Computed values

Formula; Case; Functional; Remark; Result
Si52N56H16 supercell representing Si-rich amorphous SiN:H with 13 at% H; reaction Si-N + HCl → Si-Cl + H-N of one molecule with one Si-N bond, at one 1.73 Å bond picked as typical, with the attacked Si bonded to 1 H, 2 N and 1 Si, and the leaving N to 3 Si at angles of 108° and 127° to the bond; r²SCAN+rVV10; "the glass is a bond-switching model; the highest of 2 saddles; rough, as the saddle's unstable mode wasn't resolved; the attacked bond doesn't fully break; a higher saddle may lie on the way"; zero-point energy correction to the transition-state energy relative to the free gas and the empty glass 0.13 eV
non-crystalline La2Si2O7; reaction Si-O + NH3 → Si-NH2 + H-O of one molecule with one Si-O bond, at one 1.62 Å bond chosen for a low-energy saddle point, where the Si under attack has 4 O neighbours and the leaving O has 1 Si and 2 La, its other bonds lying at 85° and 125° to this one; r²SCAN+rVV10; "a learned potential made the glass; other bonds change too; the highest of 3 saddles; a higher saddle may lie on the way"; zero-point energy correction to the transition-state energy relative to the free gas and the empty glass 0.05 eV
non-crystalline Si4O5N2; reaction Si-O + HBr → Si-Br + H-O of one molecule with one Si-O bond, site selected as typical, Si–O distance 1.64 Å, first shell of 3 O and 1 N for the attacked Si and 2 Si for the leaving O, Si–O–Si = 117°; r²SCAN+rVV10; "a learned potential made the glass; rough, as the saddle's unstable mode wasn't resolved"; zero-point energy correction to the transition-state energy relative to the free gas and the empty glass 0.08 eV
amorphous SiCN:H dielectric whose H atomic fraction is 21% (represented by Si46N32C26H28); reaction Si-N + H2 → Si-H + H-N of one molecule with one Si-N bond, for one typical Si–N bond of length 1.74 Å, Si bound to 2 N and 2 C, departing N bound to 3 Si, Si–N–Si angles of 90° and 129° to this bond; r²SCAN+rVV10; "the glass is a bond-switching model; other bonds change too; this glass's gap and easiest reactions may be those of defects; the highest of 2 saddles; the attacked bond doesn't fully break"; zero-point energy correction to the transition-state energy relative to the free gas and the empty glass 0.18 eV
non-crystalline InGaZnO4; reaction Ga-O + NH3 → Ga-NH2 + H-O of one molecule with one Ga-O bond, breaking one 1.85 Å bond picked to give a low-energy product, where the target Ga has 5 bonds to O and the outgoing O has 1 to Ga and 2 to In, the breaking one meeting the others at 97° and 150°; r²SCAN+rVV10; "a learned potential made the glass; other bonds change too; the attacked bond doesn't fully break; includes a lasting rearrangement of the glass"; "zero-point energy correction to the transition-state energy relative to the free gas and the empty glass 0.00 eV; zero-point energy correction to the reaction energy (relative to the free gas and the empty glass) 0.12 eV"
β-Si3N4(0001) surface with 6.0 OH groups and 6.0 NH groups per nm²; "etch step (*N)SiF3 + HF(g) + HF(g) → *NH + HF(g) + SiF4(g) (HF breaking the last Si-N back bond, with a second HF as the proton's relay; once the site has reacted with 2 HF), periodic slab with a lateral area of 1.50 nm²"; r²SCAN+rVV10; the surface is metastable, as it has a lower form; "ZPE correction to ETS (referenced to the separated reactants) 0.08 eV; ΔZPE of reaction (isolated reactants to isolated products) 0.08 eV"